amorphous InGaZnO4 (cooled at 270 K/ps), In atom (with a share of the trapped electrons; neighbours O at 2.11, 2.14 and 2.37 Å; nearest metal In at 3.08 Å; 1.81 Å from the defect) at an O vacancy (charge 0; the missing O was bonded to 2 In and 1 Ga; nearest metals In at 1.7 Å, In at 1.8 Å, Ga at 2.4 Å, Ga at 3.5 Å and In at 3.7 Å) / LAK ΔSCF on r2SCAN geometries (remark: not checked against measurements; a learned potential made the glass; includes a lasting rearrangement of the glass) / core-level In 3d binding-energy shift (relative to its element's mean in the defect-free film): -0.11 eV
amorphous SiO2 of ordinary density, built by bond switching, one CH4 molecule, at one cell's bottleneck, in a ring of 7 Si and 7 O atoms, centred 2.23 Å from the nearest atom of the undisturbed glass, closest contact H to O 1.95 Å, at the transition state / r2SCAN+rVV10 (remark: the glass is a bond-switching model) / harmonic wavenumber of the guest with the glass held still (13th highest mode): 290 cm-1 / harmonic wavenumber of the guest with the glass held still (14th highest mode): 270 cm-1
a free-standing (111) film of 5 cation layers cut from monoclinic (P21/c) Hf0.5Zr0.5O2, Hf and Zr in alternate planes, with 1 H2O taken up on each face per 49 Å² cell / LDA on r2SCAN+rVV10 geometries (remark: not checked against measurements) / energy relative to the bulk monoclinic (P21/c) phase and free H2O at 0 K: 277.2 meV per cation
neutral K atom interacting with a neutral Ga atom in vacuum, lowest electronic state located, positive if the negative end points away from Ga / scalar-relativistic r2SCAN / dipole moment (0.2 Å apart): 0.33 D / dipole moment (0.25 Å apart): 0.08 D / dipole moment (0.3 Å apart): -1.54 D / dipole moment (0.35 Å apart): -3.07 D / dipole moment (0.4 Å apart): -4.96 D / dipole moment (0.45 Å apart): -6.40 D